DFT results

compound  system  functional  remark  result
reduced-density amorphous InGaZnO₄ (ρ = 5.53 g cm⁻³)  O atom (neighbours Zn at 1.91 Å (which has 3 O), Ga at 1.93 Å (4 O), Zn at 2.12 Å (4 O), In at 2.26 Å (5 O); 2.48 Å from the defect) at an O vacancy (charge +2; the missing O was bonded to 2 In and 1 Zn; nearest metals In at 2.2 Å, In at 2.4 Å, Zn at 2.6 Å, Zn at 3.7 Å and Zn at 3.7 Å), 1 eV broadening, energy scale calibrated to ZnO's measured peak  r²SCAN with half a core hole  such values missed their lab check; a learned potential made the glass  oxygen K-edge XAS onset (0.25 Mb cross-section threshold) 531.99 eV; centroid energy of the O K-edge absorption spectrum between 528 and 548 eV 538.54 eV; photon energy of the 1st of 2 absorption maxima at the oxygen K edge 535.2 eV; E_peak (O K-edge XAS, 2nd of 2 peaks) 539.2 eV
amorphous In-Ga-Zn-O (In:Ga:Zn = 1:4:1)  O atom (neighbours Ga at 1.91 Å (which has 5 O), Ga at 1.97 Å (5 O), In at 2.12 Å (6 O)), defect-free, quenched sample 8, 1 eV broadening, energy scale calibrated to ZnO's measured peak  r²SCAN with a full core hole  such values missed their lab check; a learned potential made the glass  oxygen K-edge XAS onset (0.25 Mb cross-section threshold) 532.21 eV; centroid energy of the O K-edge absorption spectrum between 528 and 548 eV 538.80 eV; photon energy of the 1st of 4 absorption maxima at the oxygen K edge 533.9 eV; E_peak (O K-edge XAS, 2nd of 4 peaks) 536.4 eV; energy position of peak 3 of 4 in the O K-edge absorption spectrum 541.8 eV; E_peak (O K-edge XAS, peak 4 of 4) 545.3 eV